| crystal | symmetry | case | theory | remark | result |
|---|---|---|---|---|---|
| Hf2Ti3N5 | R-3m | +1% biaxial strain in the (0001) plane | PET-OMat-S (machine-learned potential) | - | energy relative to the unstrained structure 3.037 meV per atom; mean in-plane stress σ$_∥$ (positive = tensile) 4.599 GPa |
| CoNi$_3$GeSi$_3$ | Pm | under biaxial strain of +1.2% in the (001) plane | MACE-MPA-0 (machine-learned potential) | - | energy relative to the unstrained structure 2.676 meV per atom; mean in-plane stress σ$_∥$ (positive = tensile) 2.832 GPa |
| ordered W$_{0.5}$Mo$_{0.5}$SeTe | P$\bar{6}$m2 | under biaxial strain of -2.25% in the (0001) plane | optB88-vdW | - | energy relative to the unstrained structure 13.94 meV per atom; mean in-plane stress σ$_∥$ (positive = tensile) -4.210 GPa |
| dhcp Al | P63/mmc | +1% biaxial strain in the (0001) plane | EAM (force field) | - | energy relative to the unstrained structure 1.044 meV per atom; mean in-plane stress σ$_∥$ (positive = tensile) 1.023 GPa |
| Mg2SnSiAs4 | I-4 | -3% biaxial strain in the (110) plane, other dimensions held | PET-OMAD-S (machine-learned potential) | - | energy relative to the unstrained structure 18.39 meV per atom; mean in-plane stress σ$_∥$ (positive = tensile) -4.096 GPa |
| lanthanum lutetium oxide (LaLuO$_3$) | P3m1 | ε_[0001] = -1.6%, uniaxial | AM05 | - | energy relative to the unstrained structure 1.283 meV per atom; longitudinal stress in uniaxial tension (+) or compression (−) -1.758 GPa |
| Pb2ZrNbO6 | P4/mmm | +1% biaxial strain in the (001) plane | SevenNet-0 (machine-learned potential) | - | energy relative to the unstrained structure 2.761 meV per atom; mean in-plane stress σ$_∥$ (positive = tensile) 3.009 GPa |
| HfSnS$_2$Se$_2$ | - | 2D form, uniaxially strained in-plane by +3%, normal to a shortest lattice vector, remaining dimensions unchanged | PBE | - | energy relative to the unstrained structure 4.960 meV per atom; 2D uniaxial stress σ (positive in tension) 1.139 N/m |
| ordered Mg$_{0.5}$Zn$_{0.5}$Si$_{0.5}$Ge$_{0.5}$O$_3$ | R3 | under biaxial strain of +3% in the (0001) plane | PET-OMat-S+D3(BJ) (machine-learned potential) | - | energy relative to the unstrained structure 24.13 meV per atom; mean in-plane stress σ$_∥$ (positive = tensile) 13.06 GPa |
| W$_2$MoSi$_6$ | C222 | under biaxial strain of +3% in the (001) plane, other dimensions fixed | CHGNet 0.3.0 (machine-learned potential) | - | energy relative to the unstrained structure 24.57 meV per atom; mean in-plane stress σ$_∥$ (positive = tensile) 8.813 GPa |
| cubic strontium fluoride | Fm$\bar{3}$m | under biaxial strain of -2.25% in the (001) plane, other dimensions fixed | PET-OMat-S+D3(BJ) (machine-learned potential) | - | energy relative to the unstrained structure 8.815 meV per atom; mean in-plane stress σ$_∥$ (positive = tensile) -4.052 GPa |
| ordered Sc$_{0.5}$Ga$_{0.5}$N | P$\bar{4}$m2 | ε_[100] = +4.5%, uniaxial | PET-OMat-S (machine-learned potential) | - | energy relative to the unstrained structure 13.89 meV per atom; longitudinal stress in uniaxial tension (+) or compression (−) 7.092 GPa |
| Ag5CuSn2 | Pmm2 | -4.5% uniaxial strain along [100] | MACE-MPA-0 (machine-learned potential) | - | energy relative to the unstrained structure 7.179 meV per atom; longitudinal stress in uniaxial tension (+) or compression (−) -2.781 GPa |
| sodium peroxide (NaO) | P$\bar{6}$2m | under biaxial strain of -2.4% in the (11$\bar{2}$0) plane | MACE-MPA-0 (machine-learned potential) | - | energy relative to the unstrained structure 5.427 meV per atom; mean in-plane stress σ$_∥$ (positive = tensile) -2.847 GPa |
| Ta$_2$VC$_3$ | I4/mmm | under biaxial strain of +0.75% in the (001) plane | PET-OMat-S (machine-learned potential) | - | energy relative to the unstrained structure 2.544 meV per atom; mean in-plane stress σ$_∥$ (positive = tensile) 5.013 GPa |
| ordered K$_{0.5}$Rb$_{1.5}$NiO$_2$ | Amm2 | under biaxial strain of +2.4% in the (001) plane, other dimensions fixed | r2SCAN | doubtful: it includes the strain energy of another functional's geometry | energy relative to the unstrained structure 12.54 meV per atom |
| Cd2ZnS3 | I-4m2 | +3% uniaxial strain along [100] | MACE-MPA-0 (machine-learned potential) | - | energy relative to the unstrained structure 3.622 meV per atom; longitudinal stress in uniaxial tension (+) or compression (−) 1.574 GPa |
| GeSiN$_2$O | Cm | under biaxial strain of -1% in the (001) plane | PBEsol | - | energy relative to the unstrained structure 2.408 meV per atom; mean in-plane stress σ$_∥$ (positive = tensile) -2.717 GPa |
| Al$_3$P$_2$As | P3m1 | ε_[0001] = +1.5%, uniaxial | GFN1-xTB (tight binding) | - | energy relative to the unstrained structure 1.697 meV per atom; longitudinal stress in uniaxial tension (+) or compression (−) 1.684 GPa |
| SrH$_4$O$_3$ | Pmc2$_1$ | under biaxial strain of -0.8% in the (100) plane | optB88-vdW | - | energy relative to the unstrained structure 0.325 meV per atom; mean in-plane stress σ$_∥$ (positive = tensile) -0.708 GPa |
| ordered GeS$_{0.5}$Se$_{0.5}$ | Pmn2$_1$ | under biaxial strain of +3% in the (010) plane, other dimensions fixed | rev-vdW-DF2 | - | energy relative to the unstrained structure 10.71 meV per atom; mean in-plane stress σ$_∥$ (positive = tensile) 2.489 GPa |
| bismuth telluride (Bi$_2$Te$_3$) | R$\bar{3}$m | under biaxial strain of +1% in the (0001) plane | PBE+D3(BJ) | - | energy relative to the unstrained structure 1.126 meV per atom; mean in-plane stress σ$_∥$ (positive = tensile) 0.613 GPa |
| Ga$_6$P$_5$As | P3m1 | under biaxial strain of +1% in the (0001) plane | revPBE | - | energy relative to the unstrained structure 2.154 meV per atom; mean in-plane stress σ$_∥$ (positive = tensile) 1.539 GPa |
| ordered AlP$_{0.2}$As$_{0.8}$ | I$\bar{4}$ | under biaxial strain of -4.5% in the (001) plane, other dimensions fixed | GFN1-xTB (tight binding) | - | energy relative to the unstrained structure 46.19 meV per atom; mean in-plane stress σ$_∥$ (positive = tensile) -8.554 GPa |
| Sc$_5$AlN$_6$ | C2/m | ε_[100] = -1%, uniaxial | SevenNet-0+D3(BJ) (machine-learned potential) | - | energy relative to the unstrained structure 1.039 meV per atom; longitudinal stress in uniaxial tension (+) or compression (−) -3.117 GPa |
| ordered Sn$_{0.5}$Ge$_{0.5}$STe$_{0.25}$Se$_{0.75}$ | - | 2D form, under an in-plane biaxial strain of +0.8% | LDA | - | energy relative to the unstrained structure 1.377 meV per atom; mean in-plane stress (σ$_{xx}$ + σ$_{yy}$)/2 (negative in compression) 0.753 N/m |
| Ge13Si | R3m | -1.5% biaxial strain in the (10-10) plane | SevenNet-l3i5 (machine-learned potential) | - | energy relative to the unstrained structure 3.701 meV per atom; mean in-plane stress σ$_∥$ (positive = tensile) -1.718 GPa |
| Tl$_3$AsSe$_2$S | Cm | ε_[001] = -0.8%, uniaxial | LDA | - | energy relative to the unstrained structure 0.154 meV per atom; longitudinal stress in uniaxial tension (+) or compression (−) -0.232 GPa |
| MgSnZn$_2$O$_4$ | P$\bar{4}$2m | ε_[001] = +0.8%, uniaxial | PBE | - | energy relative to the unstrained structure 0.127 meV per atom |
| LaGdCuO$_4$ | I4mm | under biaxial strain of +1.5% in the (001) plane, other dimensions fixed | MACE-MPA-0 (machine-learned potential) | - | energy relative to the unstrained structure 6.926 meV per atom; mean in-plane stress σ$_∥$ (positive = tensile) 5.216 GPa |
| ordered Ga$_{0.5}$Al$_{0.5}$As$_{0.5}$Sb$_{0.5}$ | R3m | +3% [1$\bar{1}$00]/[11$\bar{2}$0] shear strain | PBE+D3(BJ) | - | energy relative to the unstrained structure 2.558 meV per atom; shear stress σ$_s$ 1.149 GPa |
| ordered ZnSn$_{0.5}$Si$_{0.5}$O$_3$ | R3 | under biaxial strain of -1.2% in the (0001) plane | rigid-ion Morse (force field) | - | energy relative to the unstrained structure 4.019 meV per atom; mean in-plane stress σ$_∥$ (positive = tensile) -5.402 GPa |